Simulation summary

compound & symmetry & functional & result \\
\hline
monoclinic Mg1 Nb1 Zr2 & C2/m & r2SCAN & nearest-neighbour Zr–Nb distance 2.93 Å; shortest Mg–Mg distance 3.03 Å \\
Rb2Zn3AcF12 & R-3m & r2SCAN & nearest-neighbour Zn–F distance 1.93 Å; nearest-neighbour Ac–F distance 2.56 Å; nearest-neighbour Rb–F distance 2.70 Å \\
monoclinic Ga5 Mg6 & C2/m & r2SCAN & shortest Ga–Ga distance 2.60 Å; nearest-neighbour Mg–Ga distance 2.78 Å \\
orthorhombic Al1 Mn1 Nb1 & Imma & r2SCAN & shortest Mn–Mn distance 2.47 Å; nearest-neighbour Mn–Al distance 2.53 Å; nearest-neighbour Nb–Al distance 2.94 Å \\
triclinic Au1 Cl6 Np1 & P-1 & r²SCAN+rVV10 & nearest-neighbour Au–Cl distance 2.29 Å; nearest-neighbour Np–Cl distance 2.47 Å \\
Sr2Pd4Ga3Sb & P-4m2 & r2SCAN & nearest-neighbour Pd–Ga distance 2.53 Å; nearest-neighbour Pd–Sb distance 2.66 Å; nearest-neighbour Sr–Pd distance 3.35 Å \\
hexagonal Al7 Ru5 Sc6 & P6₃/mcm & r2SCAN & nearest-neighbour Ru–Al distance 2.54 Å; nearest-neighbour Sc–Ru distance 2.84 Å \\
tetragonal Al1 Pt6 Ta1 & P4/mmm & r2SCAN & shortest Pt–Pt distance 2.77 Å; nearest-neighbour Ta–Pt distance 2.77 Å; nearest-neighbour Pt–Al distance 2.79 Å \\
orthorhombic Co1 Fe2 Mn1 P2 & Pmc2₁ & r2SCAN & nearest-neighbour Co–P distance 2.15 Å; nearest-neighbour Fe–P distance 2.18 Å; nearest-neighbour Mn–P distance 2.42 Å \\
tetragonal As1 Sc1 Ti1 & I4/mmm & r2SCAN & shortest Ti–Ti distance 2.70 Å; nearest-neighbour Ti–As distance 2.74 Å; nearest-neighbour Sc–As distance 2.78 Å \\
YZrRh & Pnma & r2SCAN & nearest-neighbour Zr–Rh distance 2.58 Å; nearest-neighbour Y–Rh distance 2.81 Å \\
orthorhombic Hf1 Ru1 Ti1 & Amm2 & r2SCAN & nearest-neighbour Ti–Ru distance 2.56 Å; nearest-neighbour Hf–Ru distance 2.74 Å \\
tetragonal Ca1 La3 Si8 & P-4m2 & r2SCAN & shortest Si–Si distance 2.31 Å; nearest-neighbour La–Si distance 3.10 Å; nearest-neighbour Ca–Si distance 3.11 Å \\
monoclinic Ba2 Ga3 Sr2 & C2/m & r2SCAN & shortest Ga–Ga distance 2.62 Å; nearest-neighbour Sr–Ga distance 3.31 Å; nearest-neighbour Ba–Ga distance 3.44 Å \\
tetragonal Ba2 Bi1 Pd4 Sn3 & P-4m2 & r2SCAN & nearest-neighbour Pd–Sn distance 2.70 Å; nearest-neighbour Pd–Bi distance 2.81 Å; nearest-neighbour Ba–Pd distance 3.57 Å \\
hexagonal Ag2 Pd1 Zn6 & P-62m & r2SCAN & nearest-neighbour Pd–Zn distance 2.61 Å; nearest-neighbour Ag–Zn distance 2.64 Å \\
orthorhombic N1 Sc3 Sn1 & Cmmm & r2SCAN & nearest-neighbour Sc–N distance 2.18 Å; nearest-neighbour Sc–Sn distance 3.10 Å \\
monoclinic Ba4 Co3 O12 Y1 & Cm & r²SCAN+U & nearest-neighbour Co–O distance 1.77 Å; nearest-neighbour Y–O distance 2.15 Å; nearest-neighbour Ba–O distance 2.80 Å \\
monoclinic Ba4 Ca1 Cu2 F28 Fe4 & C2 & r²SCAN+U & nearest-neighbour Cu–F distance 1.77 Å; nearest-neighbour Fe–F distance 1.83 Å; nearest-neighbour Ca–F distance 2.27 Å; nearest-neighbour Ba–F distance 2.52 Å \\
SrPbTeO6 & P-31c & r2SCAN & nearest-neighbour Te–O distance 1.94 Å; nearest-neighbour Pb–O distance 2.18 Å; nearest-neighbour Sr–O distance 2.55 Å \\
tetragonal Ga4 Mn1 Rh5 & P4/mmm & r2SCAN & nearest-neighbour Rh–Ga distance 2.54 Å; nearest-neighbour Mn–Rh distance 2.66 Å \\
tetragonal Ga1 Y3 Zn2 & P4/mmm & r2SCAN & nearest-neighbour Y–Zn distance 3.07 Å; nearest-neighbour Y–Ga distance 3.10 Å \\
rhombohedral Mn4 S8 Sn1 & R-3m & r2SCAN & nearest-neighbour Mn–S distance 2.38 Å; nearest-neighbour Sn–S distance 2.70 Å \\
hexagonal Mg1 Pt1 Sr1 & P-62m & r2SCAN & nearest-neighbour Mg–Pt distance 2.83 Å; nearest-neighbour Sr–Pt distance 3.14 Å \\